Calculations on InN (P63mc) with O on 2.78% of the N sites (8.9×10²⁰ cm⁻³) (periodic array of neutral dopants, at the undoped r2SCAN lattice, no spin-orbit coupling) with r2SCAN meta-GGA (remark: not checked against measurements) yield an EF − EC (rigid-band approximation, undoped host at the same electron concentration) of 1.582 eV and a D(EF) for rigid bands of the pure host at matched electron density of 1.7e+21 per eV per cm³.